We ran r²SCAN on a Zn atom (bonded to 5 O; 2.70 Å from the defect) at an O vacancy holding one H (charge +1; as H on metal; the missing O was bonded to 2 In, 1 Ga and 1 Zn; nearest metals Ga at 1.7 Å, In at 2.2 Å, In at 2.3 Å, Zn at 2.7 Å and Ga at 3.2 Å) in amorphous In-Ga-Zn oxide (In:Ga:Zn = 3:1:1) (remark: not checked against measurements; a learned potential made the glass; includes a lasting rearrangement of the glass; without the cell's charged background, about 0.2 eV higher per unit of positive charge; with the core hole its sign may differ) and found that its initial-state Zn 1s binding-energy shift (relative to its element's mean in the defect-free film) is 0.46 eV and its initial-state Zn 1s binding-energy shift (relative to the same atom without the defect) is 0.17 eV.
When a Zn atom (bonded to 4 O; to 3 O without the defect; 3.27 Å from the defect) at interstitial H (charge -1; as a hydroxyl; nearest metals Zn at 2.2 Å, In at 2.4 Å, In at 2.6 Å, Zn at 2.7 Å and Zn at 2.8 Å) in amorphous In-Ga-Zn-O (In:Ga:Zn = 2:1:3) is calculated with r²SCAN (remark: not checked against measurements; a learned potential made the glass; it may ionize in a larger cell; metals trap two of the electrons, and in HSE06 such forms are almost never as stable as charge +1; without the cell's charged background, about 0.2 eV higher per unit of positive charge; with the core hole its sign may differ), the initial-state Zn 1s binding-energy shift (relative to its element's mean in the defect-free film) is -0.02 eV and the initial-state Zn 1s binding-energy shift (relative to the same atom without the defect) is -0.84 eV.
When a Zn atom (bonded to 4 O; to 5 O without the defect; 2.49 Å from the defect) at interstitial H (charge +1; as a hydroxyl; nearest metals Zn at 2.3 Å, Zn at 2.5 Å, Zn at 2.5 Å, In at 2.6 Å and Zn at 2.7 Å) in amorphous InZnO_x (In/Zn = 1/2) is calculated with r²SCAN (remark: not checked against measurements; a learned potential made the glass; without the cell's charged background, about 0.2 eV higher per unit of positive charge; with the core hole its sign may differ), the initial-state Zn 1s binding-energy shift (relative to its element's mean in the defect-free film) is -0.21 eV and the initial-state Zn 1s binding-energy shift (relative to the same atom without the defect) is 0.09 eV.
When a Zn atom (bonded to 4 O; 2.11 Å from the defect) at an O vacancy with one H 4.0 Å away (charge -1; as H on metal; the missing O was bonded to 2 Ga and 2 Zn; the metals nearest to the vacant site are Ga at 1.3 Å, Zn at 1.8 Å, Zn at 2.1 Å, Zn at 3.2 Å and Zn at 3.4 Å) in amorphous GaZnO_x (Ga/Zn = 1/1) is calculated with r²SCAN (remark: not checked against measurements; a learned potential made the glass; metals trap two of the electrons; without the cell's charged background, about 0.2 eV higher per unit of positive charge; with the core hole its sign may differ), the initial-state Zn 1s binding-energy shift (relative to its element's mean in the defect-free film) is -0.06 eV and the initial-state Zn 1s binding-energy shift (relative to the same atom without the defect) is 0.09 eV.
We ran r²SCAN on a Zn atom (bonded to 4 O; 3.82 Å from the defect) at interstitial H (charge +1; as a hydroxyl; nearest metals Zn at 2.3 Å, Zn at 2.3 Å, Zn at 2.5 Å, Zn at 2.6 Å and Zn at 2.6 Å) in amorphous GaZnO_x (Ga/Zn = 1/5) (remark: not checked against measurements; a learned potential made the glass; without the cell's charged background, about 0.2 eV higher per unit of positive charge; with the core hole its sign may differ) and found that its initial-state Zn 1s binding-energy shift (relative to its element's mean in the defect-free film) is -0.20 eV and its initial-state Zn 1s binding-energy shift (relative to the same atom without the defect) is 0.07 eV.
We ran r²SCAN on a Zn atom (bonded to 3 O; to 4 O without the defect; 3.00 Å from the defect) at interstitial H (charge -1; as a hydroxyl; nearest metals Zn at 2.5 Å, Ga at 2.5 Å, Zn at 2.5 Å, Ga at 2.7 Å and Zn at 3.0 Å) in amorphous In-Ga-Zn-O (In:Ga:Zn = 1:3:6) (remark: not checked against measurements; a learned potential made the glass; metals trap two of the electrons, and in HSE06 such forms are almost never as stable as charge +1; includes a lasting rearrangement of the glass; without the cell's charged background, about 0.2 eV higher per unit of positive charge; with the core hole its sign may differ) and found that its initial-state Zn 1s binding-energy shift (relative to its element's mean in the defect-free film) is 0.44 eV and its initial-state Zn 1s binding-energy shift (relative to the same atom without the defect) is 0.79 eV.